Relaxed structures from a DFT study of Sb on Ga's site at the coherent twin boundary on (111) in GaP (F-43m); a rotation twin

They can include metastable forms, forms that only their symmetry keeps from distorting, and reference structures, such as a clean host or a free molecule. Many lattices were held, and may come from another functional. Learned potentials proposed many of the starting structures, and made any amorphous part.

A periodic cell with the fault and a point defect at one site (143 Ga, 144 P and 1 Sb atoms), relaxed in r2SCAN:
288
Lattice="11.5961 -6.695 0 0 13.3901 0 0 0 37.8991" pbc="T T T"
Sb 11.541 6.684 0.043
P 5.802 -3.35 2.357
P 9.67 -3.353 2.355
P 3.874 -0.005 2.363
P 7.737 -0.002 2.36
P 1.936 3.346 2.361
P 5.805 3.346 2.357
P 9.671 3.35 2.355
P 0.004 6.691 2.357
P 3.872 6.691 2.36
P 7.743 6.692 2.353
P 1.94 10.038 2.36
P 0.028 -0.001 2.734
Ga 7.736 -4.466 3.148
Ga 5.807 5.578 3.15
Ga 0.005 8.923 3.15
Ga 1.992 -1.148 3.233
Ga 5.809 -1.119 3.154
Ga 9.668 -1.119 3.151
Ga 3.872 2.23 3.151
Ga 7.738 2.23 3.151
Ga 0.008 2.278 3.227
Ga 1.939 5.579 3.153
Ga 9.639 5.558 3.22
Ga 3.873 8.921 3.153
P 7.737 -4.467 5.516
P 5.807 -1.123 5.523
P 9.671 -1.115 5.52
P 3.87 2.228 5.518
P 7.733 2.229 5.519
P 1.936 5.58 5.522
P 5.803 5.573 5.519
P 0.005 8.925 5.517
P 3.876 8.923 5.522
P 1.972 -1.139 5.581
P 0.005 2.263 5.576
P 9.644 5.561 5.57
Ga 9.667 -5.58 6.317
Ga 3.897 -2.249 6.35
Ga 7.741 -2.235 6.308
Ga 1.94 1.113 6.316
Ga 5.803 1.11 6.307
Ga 9.667 1.116 6.306
Ga 7.718 4.449 6.341
Ga 0.006 4.487 6.346
Ga 3.868 4.462 6.306
Ga 1.941 7.812 6.307
Ga 5.806 7.804 6.307
Ga 0.007 11.153 6.317
P 9.668 -5.579 8.681
P 3.886 -2.242 8.704
P 7.74 -2.234 8.674
P 1.942 1.115 8.681
P 5.804 1.112 8.673
P 9.669 1.116 8.673
P 0.007 4.477 8.701
P 3.87 4.461 8.673
P 7.725 4.455 8.698
P 1.94 7.812 8.674
P 5.806 7.807 8.674
P 0.006 11.154 8.682
Ga 5.817 -3.356 9.483
Ga 9.671 -3.346 9.473
Ga 0.007 -0.002 9.469
Ga 3.875 -0.002 9.473
Ga 7.738 -0.002 9.467
Ga 1.94 3.348 9.473
Ga 5.795 3.34 9.479
Ga 9.668 3.345 9.473
Ga 0.007 6.706 9.481
Ga 3.872 6.693 9.467
Ga 7.736 6.692 9.473
Ga 1.942 10.04 9.474
P 9.669 -3.347 11.849
P 0.005 0 11.846
P 3.871 -0.001 11.849
P 7.736 0 11.845
P 1.938 3.348 11.849
P 9.668 3.347 11.849
P 3.871 6.695 11.845
P 7.735 6.694 11.849
P 1.938 10.042 11.85
P 5.808 -3.351 11.856
P 5.799 3.345 11.853
P 0.005 6.701 11.855
Ga 9.668 -5.579 12.636
Ga 3.872 -2.233 12.635
Ga 7.738 -2.23 12.639
Ga 1.938 1.116 12.636
Ga 5.803 1.113 12.639
Ga 9.666 1.117 12.639
Ga 0.005 4.465 12.635
Ga 3.868 4.464 12.638
Ga 7.734 4.462 12.635
Ga 1.94 7.812 12.639
Ga 5.803 7.808 12.64
Ga 0.004 11.159 12.636
P 9.669 -5.577 14.999
P 3.871 -2.23 14.999
P 7.737 -2.229 15.001
P 1.937 1.117 14.999
P 5.804 1.117 15.001
P 9.668 1.118 15.001
P 0.005 4.466 14.999
P 3.87 4.465 15.001
P 7.735 4.465 14.999
P 1.939 7.813 15.001
P 5.803 7.811 15.002
P 0.005 11.161 14.999
Ga 7.736 -4.462 15.784
Ga 1.938 -1.114 15.784
Ga 5.803 -1.115 15.786
Ga 9.669 -1.114 15.786
Ga 0.005 2.234 15.784
Ga 3.87 2.233 15.785
Ga 7.735 2.234 15.786
Ga 1.938 5.581 15.786
Ga 5.803 5.58 15.786
Ga 9.668 5.581 15.784
Ga 0.005 8.929 15.784
Ga 3.87 8.928 15.786
P 7.735 -4.46 18.149
P 1.937 -1.113 18.149
P 5.802 -1.113 18.15
P 0.005 2.235 18.149
P 3.87 2.234 18.149
P 1.937 5.582 18.15
P 9.668 5.582 18.149
P 0.004 8.93 18.149
P 9.668 -1.113 18.15
P 7.735 2.235 18.15
P 5.803 5.582 18.15
P 3.87 8.93 18.15
Ga 5.802 -3.345 18.936
Ga 9.668 -3.345 18.935
Ga 0.004 0.003 18.935
Ga 3.869 0.003 18.935
Ga 7.735 0.003 18.935
Ga 1.937 3.35 18.935
Ga 5.802 3.35 18.936
Ga 9.668 3.351 18.935
Ga 0.004 6.698 18.936
Ga 3.87 6.698 18.935
Ga 7.735 6.698 18.935
Ga 1.937 10.046 18.935
P 5.801 -3.345 21.3
P 9.667 -3.345 21.3
P 0.003 0.003 21.3
P 3.868 0.003 21.3
P 7.734 0.002 21.299
P 1.936 3.35 21.3
P 5.802 3.35 21.3
P 9.667 3.351 21.3
P 0.003 6.697 21.3
P 3.868 6.698 21.299
P 7.734 6.698 21.3
P 1.935 10.046 21.299
Ga 9.666 -5.577 22.086
Ga 3.868 -2.229 22.086
Ga 7.733 -2.23 22.084
Ga 1.936 1.119 22.087
Ga 5.801 1.118 22.084
Ga 9.666 1.118 22.085
Ga 0.003 4.465 22.086
Ga 3.868 4.465 22.085
Ga 7.734 4.466 22.086
Ga 1.935 7.813 22.084
Ga 5.801 7.813 22.085
Ga 0.003 11.161 22.086
P 7.731 -2.23 24.448
P 5.799 1.119 24.448
P 9.665 1.117 24.449
P 3.867 4.465 24.449
P 1.932 7.812 24.448
P 5.799 7.813 24.449
P 9.664 -5.577 24.451
P 3.866 -2.23 24.45
P 1.934 1.118 24.451
P 0.001 4.465 24.451
P 7.732 4.465 24.451
P 0.001 11.16 24.451
Ga 7.731 -4.462 25.236
Ga 1.933 -1.114 25.237
Ga 5.799 -1.112 25.233
Ga 9.662 -1.115 25.233
Ga 0.001 2.233 25.237
Ga 3.866 2.233 25.237
Ga 7.732 2.232 25.234
Ga 1.935 5.58 25.233
Ga 5.798 5.582 25.235
Ga 9.664 5.581 25.237
Ga 0 8.928 25.236
Ga 3.864 8.927 25.233
P 7.727 -4.462 27.6
P 1.932 -1.115 27.601
P 5.797 -1.111 27.595
P 9.66 -1.116 27.596
P -0.001 2.232 27.601
P 3.866 2.233 27.601
P 7.731 2.23 27.598
P 11.594 2.23 27.6
P 1.935 5.579 27.596
P 5.796 5.581 27.598
P 9.663 5.58 27.601
P 3.861 8.925 27.595
Ga 11.595 -6.695 28.393
Ga 5.789 -3.343 28.38
Ga 9.662 -3.346 28.389
Ga 3.865 0.001 28.39
Ga 7.73 0 28.394
Ga 11.595 -0.007 28.383
Ga 1.932 3.349 28.39
Ga 9.661 3.347 28.39
Ga 5.801 3.35 28.388
Ga 3.864 6.695 28.394
Ga 7.728 6.695 28.39
Ga 1.931 10.042 28.39
P 9.657 -3.349 30.766
P 3.863 0.002 30.767
P 7.728 -0.001 30.773
P 11.593 -0.019 30.756
P 1.933 3.347 30.767
P 9.66 3.343 30.766
P 5.805 3.352 30.763
P 3.863 6.694 30.773
P 7.726 6.696 30.766
P 11.593 6.694 30.772
P 1.926 10.038 30.766
P 5.776 10.053 30.752
Ga 3.874 2.238 31.544
Ga 11.591 2.209 31.535
Ga 7.704 8.938 31.527
Ga 11.594 -4.46 31.553
Ga 5.793 -1.113 31.561
Ga 9.66 -1.121 31.561
Ga 7.73 2.231 31.563
Ga 1.932 5.575 31.562
Ga 5.797 5.58 31.563
Ga 9.657 5.576 31.553
Ga 3.858 8.927 31.56
Ga 1.933 12.271 31.553
P 11.591 -4.461 33.919
P 5.792 -1.115 33.929
P 9.658 -1.122 33.929
P 3.877 2.239 33.904
P 7.728 2.229 33.931
P 11.59 2.198 33.891
P 1.931 5.574 33.929
P 5.795 5.578 33.931
P 9.656 5.576 33.92
P 3.856 8.924 33.928
P 7.692 8.942 33.88
P 1.933 12.267 33.92
Ga 11.594 4.425 34.647
Ga 9.621 7.832 34.635
Ga 7.723 -2.233 34.718
Ga 11.593 -2.232 34.72
Ga 1.946 1.122 34.665
Ga 5.794 1.115 34.721
Ga 9.658 1.109 34.719
Ga 3.863 4.461 34.721
Ga 7.727 4.461 34.721
Ga 1.927 7.806 34.719
Ga 5.79 7.81 34.718
Ga 3.864 11.154 34.72
P 9.424 -5.433 36.957
P 2.087 1.196 37.014
P 0.014 10.918 36.982
P 7.701 -2.207 37.089
P 11.594 -2.236 37.091
P 5.811 1.125 37.091
P 9.651 1.086 37.09
P 3.879 4.469 37.091
P 7.734 4.464 37.091
P 1.934 7.776 37.09
P 5.759 7.813 37.089
P 3.866 11.154 37.091
Ga 9.631 -3.292 37.882
Ga 3.909 -0.011 37.893
Ga 7.719 0.003 37.889
Ga 11.592 -0.005 37.888
Ga 5.801 3.348 37.888
Ga 9.642 3.301 37.882
Ga 1.948 3.381 37.891
Ga 3.856 6.684 37.888
Ga 7.672 6.697 37.879
Ga 1.969 9.989 37.889
Ga 5.797 10.038 37.888
